DFT results

Compound; Space group; Functional; Remark; Result; measured
diamond cubic Si; Fd-3m; LDA; -; "Voigt–Reuss–Hill shear modulus 65.85 GPa; modulus of elasticity (Hill average) 161.0 GPa; stiffness matrix element C11 164.0 GPa; stiffness matrix element C12 63.12 GPa; stiffness matrix element C44 78.72 GPa"; shear modulus = 66.2 GPa, Young's modulus = 160 GPa (300 K, nominal value), C11 = 165 GPa (293 K), C12 = 64 GPa (cubic, single crystal, 298 K, adiabatic), C44 = 79.6 GPa (single crystal, 298 K, adiabatic)
SnGe3S4; C2/m; PET-MAD-S 1.6 (machine-learned potential); -; "Voigt–Reuss–Hill shear modulus 31.29 GPa; modulus of elasticity (Hill average) 76.15 GPa; Poisson's ratio (Voigt–Reuss–Hill average) 0.217; longitudinal wave speed cL in a polycrystal 4.389 km s⁻¹; transverse elastic wave velocity in the polycrystal 2.639 km s⁻¹; θD^el 312.6 K"; -
monoclinic InSe; C2/m; LDA; -; "Voigt–Reuss–Hill shear modulus 21.19 GPa; modulus of elasticity (Hill average) 54.95 GPa"; -
Al3InSc2N6; Amm2; PET-MAD-S 1.6 (machine-learned potential); -; "Voigt–Reuss–Hill shear modulus 157.8 GPa; modulus of elasticity (Hill average) 380.4 GPa; Poisson's ratio (Voigt–Reuss–Hill average) 0.206; longitudinal wave speed cL in a polycrystal 9.174 km s⁻¹; transverse elastic wave velocity in the polycrystal 5.585 km s⁻¹; θD^el 849.3 K"; -
Mo3Co5; R32; PET-OMat-S (machine-learned potential); -; "Voigt–Reuss–Hill shear modulus 62.02 GPa; modulus of elasticity (Hill average) 169.8 GPa; stiffness matrix element C11 308.3 GPa; stiffness matrix element C12 141.7 GPa; stiffness matrix element C13 196.2 GPa; stiffness matrix element C33 257.9 GPa"; -
CrWV2N2; P4mm; PET-OMat-S (machine-learned potential); -; "Voigt–Reuss–Hill shear modulus 129.4 GPa; modulus of elasticity (Hill average) 336.4 GPa; stiffness matrix element C11 436.4 GPa; stiffness matrix element C12 187.6 GPa; stiffness matrix element C13 195.0 GPa; stiffness matrix element C33 498.7 GPa"; -
CdPb2Te3; P-3m1; PBE; -; "Voigt–Reuss–Hill shear modulus 16.06 GPa; modulus of elasticity (Hill average) 42.64 GPa; stiffness matrix element C11 61.57 GPa; stiffness matrix element C12 30.95 GPa; stiffness matrix element C13 31.62 GPa"; -
NiPd5Co10; Pm; SevenNet-0 (machine-learned potential); -; "Voigt–Reuss–Hill shear modulus 40.71 GPa; modulus of elasticity (Hill average) 113.0 GPa"; -
AlAg5Sc2; R-3m; PET-OMat-S (machine-learned potential); -; "Voigt–Reuss–Hill shear modulus 18.91 GPa; modulus of elasticity (Hill average) 52.98 GPa; stiffness matrix element C11 139.0 GPa; stiffness matrix element C12 70.75 GPa; stiffness matrix element C13 56.72 GPa; stiffness matrix element C33 152.2 GPa"; -
Pb3Si3WO12; R3; CHGNet 0.3.0 (machine-learned potential); -; "Voigt–Reuss–Hill shear modulus 7.87 GPa; modulus of elasticity (Hill average) 22.27 GPa; stiffness matrix element C11 50.86 GPa; stiffness matrix element C12 40.55 GPa; stiffness matrix element C13 38.10 GPa; stiffness matrix element C33 57.93 GPa"; -
HfSSe; P3m1; PBE+D3(BJ); -; "Voigt–Reuss–Hill shear modulus 27.55 GPa; modulus of elasticity (Hill average) 66.71 GPa; stiffness matrix element C11 133.3 GPa; stiffness matrix element C12 25.66 GPa; stiffness matrix element C13 8.72 GPa"; -
HgCuAg; Imma; MACE-MPA-0 (machine-learned potential); -; "Voigt–Reuss–Hill shear modulus 18.13 GPa; modulus of elasticity (Hill average) 49.97 GPa"; -
Ga2AlPAs2; P3m1; PET-MAD-S 1.6 (machine-learned potential); -; "Voigt–Reuss–Hill shear modulus 42.48 GPa; modulus of elasticity (Hill average) 105.8 GPa; stiffness matrix element C11 133.9 GPa; stiffness matrix element C12 41.34 GPa; stiffness matrix element C13 32.32 GPa; stiffness matrix element C33 143.1 GPa"; -
PTaO4; Cmmm; PBEsol; doubtful; "Voigt–Reuss–Hill shear modulus 149.1 GPa; modulus of elasticity (Hill average) 378.6 GPa; Poisson's ratio (Voigt–Reuss–Hill average) 0.269; longitudinal wave speed cL in a polycrystal 7.663 km s⁻¹; transverse elastic wave velocity in the polycrystal 4.305 km s⁻¹; θD^el 673.6 K"; -
Cr3FeC4; Pmmm; PET-OMat-S (machine-learned potential); -; "Voigt–Reuss–Hill shear modulus 167.6 GPa; modulus of elasticity (Hill average) 419.9 GPa; Poisson's ratio (Voigt–Reuss–Hill average) 0.253; longitudinal wave speed cL in a polycrystal 8.871 km s⁻¹; transverse elastic wave velocity in the polycrystal 5.105 km s⁻¹; θD^el 830.7 K"; -
Bi2Cd3S2Cl8; C2/m; LDA; -; "Voigt–Reuss–Hill shear modulus 13.24 GPa; modulus of elasticity (Hill average) 36.38 GPa; Poisson's ratio (Voigt–Reuss–Hill average) 0.373; longitudinal wave speed cL in a polycrystal 3.584 km s⁻¹; transverse elastic wave velocity in the polycrystal 1.610 km s⁻¹"; -
Sc2AlN3; P-3m1; PBEsol; -; "Voigt–Reuss–Hill shear modulus 157.5 GPa; modulus of elasticity (Hill average) 383.1 GPa; stiffness matrix element C11 451.6 GPa; stiffness matrix element C12 124.8 GPa; stiffness matrix element C13 97.48 GPa"; -
epsilon-indium sulfide; -; PET-OMat-S (machine-learned potential); -; "Voigt–Reuss–Hill shear modulus 21.90 GPa; modulus of elasticity (Hill average) 59.50 GPa; stiffness matrix element C11 111.6 GPa; stiffness matrix element C12 63.30 GPa; stiffness matrix element C13 45.64 GPa; stiffness matrix element C33 101.2 GPa"; -
RuCo2NiSi8; Pmmm; PET-OMat-S (machine-learned potential); -; "Voigt–Reuss–Hill shear modulus 45.40 GPa; modulus of elasticity (Hill average) 124.1 GPa"; -
Pb3Ca; Pm-3m; MACE-MPA-0 (machine-learned potential); -; "Voigt–Reuss–Hill shear modulus 14.91 GPa; modulus of elasticity (Hill average) 39.25 GPa; stiffness matrix element C11 50.20 GPa; stiffness matrix element C12 28.33 GPa; stiffness matrix element C44 18.34 GPa; Poisson's ratio (Voigt–Reuss–Hill average) 0.316"; -
Mg2Sr2Li2O5; P-3m1; rigid-ion Morse (force field); -; "Voigt–Reuss–Hill shear modulus 46.81 GPa; modulus of elasticity (Hill average) 123.1 GPa; stiffness matrix element C11 152.2 GPa; stiffness matrix element C12 92.42 GPa; stiffness matrix element C13 76.05 GPa; stiffness matrix element C33 207.1 GPa"; -
In2PAs; P3m1; PBE; doubtful; "Voigt–Reuss–Hill shear modulus 25.66 GPa; modulus of elasticity (Hill average) 66.34 GPa; stiffness matrix element C11 89.11 GPa; stiffness matrix element C12 41.52 GPa; stiffness matrix element C13 27.62 GPa; stiffness matrix element C33 108.0 GPa"; -
Nb3TaO8; C2/m; MACE-MPA-0 (machine-learned potential); -; "Voigt–Reuss–Hill shear modulus 71.81 GPa; modulus of elasticity (Hill average) 195.1 GPa"; -
ZnSnO2; Pm; BLYP; -; "Voigt–Reuss–Hill shear modulus 17.99 GPa; modulus of elasticity (Hill average) 50.12 GPa"; -